DFT results

r²SCAN+rVV10 predicts that Cl on Se's site in 2H-MoSe2 (P63/mmc) has a Bader charge of the Cl atom (defect charge +1) of -0.55 e, a Bader charge of the Cl atom (defect charge 0) of -0.58 e and a Bader charge of the Cl atom (defect charge -1) of -0.62 e.
transition-state theory with Eckart tunneling on r²SCAN-D4//ωB97X-D3(BJ) predicts that the vapor-phase abstraction reaction of HfI₄ with hydrogen atoms producing HfI₃ and HI (remark: not checked against measurements; a lower saddle may exist; part of the path wasn't followed, so the barrier may be higher; strong spin-orbit coupling is left out) has a log10 of the rate constant in cm³ molecule⁻¹ s⁻¹ (100 °C, high-pressure limit) of -14.7, a log10 of the rate constant in cm³ molecule⁻¹ s⁻¹ (200 °C, high-pressure limit) of -13.5, a log10 of the rate constant in cm³ molecule⁻¹ s⁻¹ (300 °C, high-pressure limit) of -12.7 and a log10 of the rate constant in cm³ molecule⁻¹ s⁻¹ (400 °C, high-pressure limit) of -12.2.
r²SCAN molecular dynamics predicts that one impact of a neutral 48 eV Ar atom on (0001) surface of graphite (0° off-normal, 0 K slab, initial line of flight 0.08 and 1.36 Å from two C atoms of the top layer, depth z positive into the slab from the outermost host atom) (remark: one trajectory, not a mean) has a kinetic energy of the slab (at 177.6 fs) of 17.74 eV and a kinetic energy of the slab (at 259.8 fs) of 12.71 eV.
harmonic transition-state theory on r²SCAN+rVV10//rev-vdW-DF2 predicts that the reaction CuCl* + SiH3* → Cu* + SiH3Cl* on Cu(111) (remark: the same calculation in rev-vdW-DF2 missed its lab check on barriers; the saddle is only one stage's, and another may be higher; DFT didn't follow the whole path) has a log10 of the forward rate constant in s⁻¹ (200 °C, per site at unit coverages) of 4.7, a log10 of the forward rate constant in s⁻¹ (300 °C, per site at unit coverages) of 5.9, a log10 of the forward rate constant in s⁻¹ (400 °C, per site at unit coverages) of 6.8 and a log10 of the backward rate constant in s⁻¹ (300 °C, per site at unit coverages) of 12.1.
r²SCAN + T-matrix and Boltzmann transport predicts that a Ti interstitial in 3C-CSi (1×10²⁰ cm⁻³ of defects in the +4 charge state, neglecting phonon-carrier scattering) (remark: this method missed its lab check on dopants that give free carriers; the defect's scattering is probably a little low) has a mean phonon-defect scattering rate (2 THz) of 0.35 ns⁻¹, a mean phonon-defect scattering rate (3 THz) of 2.1 ns⁻¹, a mean phonon-defect scattering rate (4 THz) of 8.1 ns⁻¹, a mean phonon-defect scattering rate (6 THz) of 68 ns⁻¹, a mean phonon-defect scattering rate (8 THz) of 260 ns⁻¹ and a mean phonon-defect scattering rate (12 THz) of 210 ns⁻¹.
DFT-PBEsol predicts that a platinum-electrode MIM stack, Pt(111)/a-Al₂O₃/Pt(111) (interface (1)) (remark: one small model of the interface; the same calculation in HSE06 failed its lab check) has an electron barrier from the Fermi level to the oxide's CBM of 2.15 eV.
PBE0-D3(BJ)//ωB97X-D3(BJ) gives the gas-phase dissociative ionization e⁻ + WCp(CO)(NO) → WCp(CO) + NO⁺ + 2 e⁻ (remark: not checked against measurements; a ground state's spin is unsure) a thermochemical threshold energy at 0 K of 13.51 eV.
DFT-PBEsol gives P replacing Si at the (011) twin boundary in NiSi with the MnP structure (1 solute atom per 0.66 nm²) (remark: not checked against measurements) a segregation energy from a substitutional site in bulk NiSi (negative if bound) (most stable site) of -0.10 eV.
rev-vdW-DF2 on r²SCAN+rVV10 geometries predicts that the reaction Si-O + H2 → Si-H + H-O of one molecule with one Si-O bond in BPSG oxide with atomic ratios B/Si = 3/14 and P/Si = 2/14 (simulation cell Si₂₈B₆P₄O₇₅) (one site chosen for a low-lying TS, d(Si–O) = 1.61 Å, ∠Si–O–Si = 149°, 4 O on the attacked Si, 2 Si on the leaving O) (remark: barely checked against measurements; the glass is a bond-switching model; other bonds change too; probably about 0.2 eV too low, to judge by coupled cluster on molecules) has a transition-state energy (relative to the free gas and the empty glass) of 1.72 eV and an activation barrier (from the molecule's lowest state beside the bond) of 1.53 eV.
r²SCAN-D4//ωB97X-D3(BJ) gives gaseous InMeCl2 (name: dichloro(methyl)indium) (remark: not checked against measurements) a vertical ionization energy of 10.20 eV, an adiabatic ionization energy of 9.66 eV, a vertical electron affinity of 0.34 eV, an adiabatic electron affinity of 1.71 eV and an anion vertical detachment energy of 2.62 eV.
r²SCAN+rVV10 predicts that a gain peak (mostly the O-H stretch of hydrogen-bonded OH bonded to Si; the higher in wavenumber of 2 such) in the infrared difference spectrum (after less before, reacting groups only, field normal to the surface, 20 cm-1 line width) of the step O-H* + SiPh(OMe)3 → O-SiPh(OMe)2* + MeOH on (101)-oriented alpha-cristobalite SiO₂ with 4.9 Q3 Si-OH surface sites per nm² (cell area 1.6 nm²) (remark: such values missed their lab check in r2SCAN+rVV10; the product may have lower forms) has a harmonic wavenumber of 3561 cm-1.
PBE0-D3(BJ)//ωB97X-D3(BJ) gives gaseous SiBr(OMe)3 (name: bromotrimethoxysilane) (remark: not checked against measurements) a vertical ionization energy of 10.07 eV and an adiabatic ionization energy of 9.62 eV.
r²SCAN+rVV10 gives the reaction Mo(cht)(CO)3 → Mo(cht)(CO)2* + CO* (Mo(cht)(CO)3 = tricarbonyl(cycloheptatriene)molybdenum) at a full inhibitor layer of 3-hexyne (bound by hexyne → C6H9* + ½ H2; 3.3 per nm²) on clean (110) surface of molybdenum (1.54 nm² supercell) (remark: a spectator ligand has slipped on or left its metal; an unconfirmed saddle) a reacting Mo-C distance at the transition state (shorter of two) of 2.49 Å and a reacting Mo-C distance at the transition state (longer of two) of 3.14 Å.
DFT (r2SCAN) predicts that an O atom (bonded to 4 In at 2.14 to 2.47 Å) in amorphous In-Ga-Zn-O (In:Ga:Zn = 4:1:1) (melt-quench model no. 1, without defects) (remark: such values missed their lab check; a learned potential made the glass) has a quadrupole coupling C_Q of ¹⁷O of 2.31 MHz and a field-gradient asymmetry η of 0.86.
CCSD(T)//ωB97X-D3(BJ) predicts that neutral loss of CO on electron ionization of gaseous FeI₂(CO) (products: FeI₂⁺ + CO + 2 e⁻) (remark: not checked against measurements; a ground state's spin is unsure) has a thermochemical threshold energy at 0 K of 9.72 eV.
RPBE ΔSCF on r²SCAN+rVV10 geometries gives a C atom (bonded to 2 H and C) of gaseous vinyltrimethylsilane (SiMe3(vinyl)) (free molecule) a core-level C 1s binding energy (from the vacuum level, calibrated to one measured line) of 290.11 eV and a core-level C 1s binding-energy shift (relative to C bonded to 4 H in gaseous CH4) of -0.73 eV.
PBEsol + non-self-consistent spin-orbit coupling on rescaled r²SCAN geometries gives a free-standing 0.56 nm thick (100) film of PtSi (Pnma) (atomic layers: 8, termination: Si on Pt (both faces), unrelaxed first interlayer spacing: 0.96 Å, temperature: 300 K, current direction: [001]) (remark: not checked against measurements) a ballistic conductance per width of 3.54 G₀/nm, a ballistic conductance per cross-sectional area of 0.490 ×10¹⁵ S/m², a ratio to the bulk's ballistic conductance per area of 1.26 and a ratio to the bulk's conductivity (at the same constant relaxation time) of 0.697.
r²SCAN with semicore states predicts that an O atom (bonded to 1 In and 2 Ga at 1.82 to 2.15 Å) in InGaZnO₄ in a low-density amorphous state at 5.53 g/cm³ (melt-quench model no. 6, without defects) (remark: such values missed their lab check; a learned potential made the glass) has a quadrupole coupling C_Q of ¹⁷O of 5.51 MHz.
scalar-relativistic ωB97M-V gives the yttrium–lutetium neutral-atom pair in isolation (lowest-energy state found, classical scattering from the repulsive branch, as a function of c.m. collision energy) (remark: not checked against measurements) a momentum-transfer cross section (at 100 eV) of 5.01 Å², a momentum-transfer cross section (at 300 eV) of 3.20 Å², a momentum-transfer cross section (at 1000 eV) of 1.82 Å² and a momentum-transfer cross section (at 3000 eV) of 1.01 Å².
hybrid DFT (HSE06) gives Ga on Si's site next to interstitial H in zinc-blende SiGe (F-43m) (an ordered alloy, in its lowest form at each charge) (remark: the pair may not be bound; not checked against measurements) a relaxation volume (charge -2, Fermi level at the valence band top) of 6.1 Å³, a relaxation volume (charge -2, Fermi level at the conduction band bottom) of 11.7 Å³, a slope of the formation energy with tensile biaxial strain in the (001) plane (charge -2, Fermi level at the valence band top, minimum over orientations) of -46 meV/%, a slope of the formation energy with tensile biaxial strain in the (001) plane (charge -2, Fermi level at the valence band top, maximum over orientations) of -40 meV/%, a slope of the formation energy with tensile strain under uniaxial stress along [110] (charge -2, Fermi level at the valence band top, minimum over orientations) of -26 meV/% and a slope of the formation energy with tensile strain under uniaxial stress along [110] (charge -2, Fermi level at the valence band top, maximum over orientations) of -12 meV/%.
a collision-limit estimate on PBE0-D3(BJ) gives the gas-phase reaction LaCp2(NCO) → LaCp2 + NCO (remark: not checked against measurements) a log10 of an upper bound on the high-pressure rate constant in s⁻¹ (200 °C) of -38.3, a log10 of an upper bound on the high-pressure rate constant in s⁻¹ (300 °C) of -28.6 and a log10 of an upper bound on the high-pressure rate constant in s⁻¹ (400 °C) of -21.8.
DFT-PBEsol predicts that the Cu adatom on single-layer 1T-SnS₂ (remark: the same calculation in r2SCAN+rVV10 missed its lab check on barriers) has a hopping diffusion barrier in the easiest direction of 0.545 eV.
r²SCAN+rVV10 gives the etch step *AlCl + HCl(g) → *AlCl-Cl + H (on 1 N) (HCl splitting its H-Cl bond; once the site has reacted with 1 HCl) on clean (10-10) facet of AlN (0.93 nm² surface cell) (remark: the saddle covers only a later part of the step) a zero-point correction to the activation barrier (from the start of the path) of -0.02 eV and a zero-point correction to the transition-state energy (relative to the separated reactants) of 0.14 eV.
TASK predicts that an As DB (AsGaIn back-bonded) near Al₂O₃/In₀.₅Ga₀.₅As(001) with As termination (site in In₀.₅Ga₀.₅As, distance to interface 2 = 1.3 Å, lower (001) face with As termination, next to Al₂O₃) (remark: one site in one model; one charge is only metastable; the defect moves or rebonds away from this site; the same calculation in HSE06 failed its lab check on Si and SiC) has a transition level above valence band of In0.5Ga0.5As (+1/0) of -0.36 eV and a transition level above valence band of In0.5Ga0.5As (+1/-1) of -0.38 eV.